Computed values

We ran r2SCAN on an In atom (bonded to 6 O; 2.83 Å from the defect) at interstitial H (charge +1; as a hydroxyl; nearest metals In at 2.5 Å, In at 2.6 Å, In at 2.7 Å, In at 2.8 Å and In at 2.9 Å) in a-In2O3 (remark: not checked against measurements; a learned potential made the glass; without the cell's charged background, about 0.2 eV higher per unit of positive charge; with the core hole its sign may differ) and found that its initial-state In 1s core-level shift (CLS) from the mean In binding energy in the defect-free film is 0.00 eV and its initial-state indium 1s core-electron binding energy minus that of the same atom without the defect is 0.19 eV.
We ran r2SCAN on an In atom (with a share of the trapped electrons; neighbours O at 2.09, 2.11 and 2.15 Å; nearest metal In at 2.78 Å; 4.36 Å from the defect) at interstitial H (charge -1; as a hydroxyl; nearest metals Zn at 2.2 Å, In at 2.3 Å, In at 2.6 Å, In at 2.8 Å and In at 3.4 Å) in amorphous indium zinc oxide with an atomic In:Zn ratio of 5:1 (remark: not checked against measurements; a learned potential made the glass; it may ionize in a larger cell; metals trap two of the electrons, and in HSE06 such forms are almost never as stable as charge +1; without the cell's charged background, about 0.2 eV higher per unit of positive charge; with the core hole its sign may differ) and found that its initial-state In 1s core-level shift (CLS) from the mean In binding energy in the defect-free film is 0.17 eV and its initial-state indium 1s core-electron binding energy minus that of the same atom without the defect is 0.02 eV.
When an In atom (bonded to 6 O; 3.75 Å from the defect) at an O vacancy (charge +2; the missing O was bonded to 3 In; nearest metals In at 2.3 Å, In at 2.7 Å, In at 2.8 Å, Zn at 2.9 Å and Zn at 3.0 Å) in amorphous indium zinc oxide with an atomic In:Zn ratio of 2:1 is calculated with r2SCAN (remark: not checked against measurements; a learned potential made the glass; includes a lasting rearrangement of the glass; without the cell's charged background, about 0.2 eV higher per unit of positive charge; with the core hole its sign may differ), the initial-state In 1s core-level shift (CLS) from the mean In binding energy in the defect-free film is -0.20 eV and the initial-state indium 1s core-electron binding energy minus that of the same atom without the defect is 0.14 eV.
When an In atom (bonded to 5 O; to 6 O without the defect; 2.59 Å from the defect) at an O vacancy (charge +2; the missing O was bonded to 2 In, 1 Ga and 1 Zn; nearest metals In at 1.9 Å, Ga at 2.0 Å, In at 2.6 Å, In at 2.9 Å and Zn at 3.2 Å) in amorphous In-Ga-Zn oxide (In:Ga:Zn = 3:1:2) is calculated with r2SCAN (remark: not checked against measurements; a learned potential made the glass; includes a lasting rearrangement of the glass; without the cell's charged background, about 0.2 eV higher per unit of positive charge; with the core hole its sign may differ), the initial-state In 1s core-level shift (CLS) from the mean In binding energy in the defect-free film is 0.46 eV and the initial-state indium 1s core-electron binding energy minus that of the same atom without the defect is 0.25 eV.